Computed values

Q: What does rev-vdW-DF2 give for solid In2(C4H10N2O2)(Me)4 (C4H10N2O2 has SMILES CN([O-])CCN(C)[O-]) (molecular crystal, space group Pbcn, 4 formula units per primitive cell, hypothetical packing copied from the Ga analogue) (remark: this method missed its lab check on differences between like compounds; the real compound may be bridged, and far less volatile; this functional's sublimation energies depend on the pseudopotentials)?
A: The vibrationless sublimation energy Δ$_{sub}$E at 0 K is 108.8 kJ/mol, the Δ$_{sub}$H at 298 K (approximated by static Δ$_{sub}$E − 2RT) is 103.8 kJ/mol, the crystal dissociation energy into unrelaxed monomers is 114.0 kJ/mol and the conformational energy change from the in-crystal to the relaxed gas-phase geometry is -5.3 kJ/mol.